Computed values

r2SCAN molecular dynamics run on initially clean Cu(111) surface with Br at a coverage of 4.6 × 10¹⁴ cm⁻², recoil ejection of Br from the surface, kick along the outward normal to the Br atom, which has 3 Br-Cu bonds to the surface and lies 0.01 Å below the highest atom, 0.66 nm² cell at 0 K, one trajectory after a recoil of 3.613 eV finished: instantaneous restoring force experienced by Br at time 17.54 fs = 1.63 eV/Å, instantaneous restoring force experienced by Br at time 38.74 fs = 1.64 eV/Å, instantaneous restoring force experienced by Br at time 64.41 fs = 1.23 eV/Å, instantaneous restoring force experienced by Br at time 90.59 fs = 0.83 eV/Å, instantaneous restoring force experienced by Br at time 126.33 fs = 0.47 eV/Å